Simulation summary

Task: estimate the r²SCAN+U+rVV10 result for V2Br3Cl3 (P1).
Answer: energy above hull 37 meV/atom and density 3.54 g/cm³

Task: estimate the r²SCAN+rVV10 result for C2H4CuN8O2 (P-1).
Answer: energy above hull 280 meV/atom, cohesive energy 4.43 eV/atom and density 2.45 g/cm³